Simulation summary

When Mo replacing W (MoW) in Ti3WAl2 [P4/mmm] (1 of 4 replaced) is calculated with optB88-vdW, the density of states N(E) averaged over approximately E_F ± 0.4 eV is 0.758 states/eV per atom.
We ran HSE12s on Sc replacing Mo (ScMo) (6-fold site) in Mo3B2 [P4/mbm] (1 of 18 replaced) and found that its density of states N(E) averaged over approximately E_F ± 0.4 eV is 0.366 states/eV per atom.
We ran HSE06 on Pt replacing Ti (PtTi) in MAX-phase Ti2GaC (1 of 16 replaced) and found that its density of states N(E) averaged over approximately E_F ± 0.4 eV is 0.295 states/eV per atom.
When a neutral O interstitial (O_{i}) in NbPtB [Cmcm] (30-site supercell) is calculated with HSE06, the density of states N(E) averaged over approximately E_F ± 0.4 eV is 0.279 states/eV per atom.
When Cd4SnSe5 [C2/m] is calculated with HSE06, the density of states N(E) averaged over approximately E_F ± 0.4 eV is 0.077 states/eV per atom.
We ran GGA-PBEsol on a neutral Ni vacancy defect (VNi) (5-fold site) in Ca2Ni3CuGa4 [P-4m2] (30-site supercell) and found that its density of states N(E) averaged over approximately E_F ± 0.4 eV is 0.577 states/eV per atom.
When a neutral S vacancy defect (VS) in Sc4As3S [Cmmm] (32-site supercell) is calculated with OFR2, the density of states N(E) averaged over approximately E_F ± 0.4 eV is 0.296 states/eV per atom.
When Ta replacing Ti (TaTi) (3-fold site) in WTiC2 [P31m] (1 of 9 replaced) is calculated with GGA-PBEsol, the density of states N(E) averaged over approximately E_F ± 0.4 eV is 0.468 states/eV per atom.
We ran HSE12s on Nb3Ru4In [R-3m] and found that its density of states N(E) averaged over approximately E_F ± 0.4 eV is 0.802 states/eV per atom.
We ran LDA on a 2D sheet of GaAl3N3Sb (remark: doubtful) and found that its density of states N(E) averaged over approximately E_F ± 0.4 eV is 0.147 states/eV per atom.
When a neutral Ta vacancy defect (VTa) (next to 3 C and 3 N) in Ta5C2N3 [P-6m2] (40-site supercell) is calculated with HLE17, the density of states N(E) averaged over approximately E_F ± 0.4 eV is 0.416 states/eV per atom.
When Sc3IrO [Cmcm] is calculated with r²SCAN, the density of states N(E) averaged over approximately E_F ± 0.4 eV is 0.694 states/eV per atom.
When Sb substituting for Ge (site 1 of 2) in Y8Ge5Te [I-4] (1 in 10) is calculated with GGA-PBEsol, the density of states N(E) averaged over approximately E_F ± 0.4 eV is 0.702 states/eV per atom.
We ran vdW-DF2 on Ti2VMo5 [I4/mmm] and found that its density of states N(E) averaged over approximately E_F ± 0.4 eV is 1.026 states/eV per atom.
When Sn replacing In (SnIn) (9-fold site) in La3NiIn5 [P31m] (1 of 15 replaced) is calculated with HSE06, the density of states N(E) averaged over approximately E_F ± 0.4 eV is 0.394 states/eV per atom.
When UPd5Al2 [I4/mmm] is calculated with PBEsol+SOC, the density of states N(E) averaged over approximately E_F ± 0.4 eV is 0.903 states/eV per atom, the highest spin moment of any atom is 1.600 μB and the magnitude of the largest atomic orbital magnetic moment is 2.556 μB.
When Y5Ge3 [Fmmm] is calculated with r²SCAN, the density of states N(E) averaged over approximately E_F ± 0.4 eV is 0.881 states/eV per atom.
We ran r²SCAN on Y2NiZn [Fm-3m] and found that its density of states N(E) averaged over approximately E_F ± 0.4 eV is 0.634 states/eV per atom.
When Sc3RuPt2 [P4/mmm] is calculated with HSE06, the density of states N(E) averaged over approximately E_F ± 0.4 eV is 0.306 states/eV per atom.
When a neutral Pd vacancy defect (VPd) in Ba3PdSn3 [P-1] (28-site supercell) is calculated with r²SCAN (remark: doubtful: this method may have relaxed the cell to another structure than the given one), the density of states N(E) averaged over approximately E_F ± 0.4 eV is 0.383 states/eV per atom.
When Br substituting for S (site 1 of 4) in TiMo3S4Se4 [P3m1] (1 in 16) is calculated with MVS, the density of states N(E) averaged over approximately E_F ± 0.4 eV is 0.243 states/eV per atom.
When Cu substituting for Fe in WFePd6 [P4/mmm] (1 in 4) is calculated with r2SCAN+rVV10, the density of states N(E) averaged over approximately E_F ± 0.4 eV is 0.593 states/eV per atom, the electron spin polarization in an energy window around E_F is -24.95 %, the total spin moment m_s of the cell is 13.99 μB and the highest spin moment of any atom is 3.635 μB.
When a neutral B vacancy (site 3 of 3) in CrB2 [P63/mmc] (48-atom cell) is calculated with MS0 (remark: doubtful: the cells may be in different spin or electronic states, so their differences needn't come from the stated change), the density of states N(E) averaged over approximately E_F ± 0.4 eV is 0.285 states/eV per atom and the total spin moment m_s of the cell is 2.419 μB.
We ran OFR2 on Pt2In3 [P-3m1] and found that its density of states N(E) averaged over approximately E_F ± 0.4 eV is 0.239 states/eV per atom.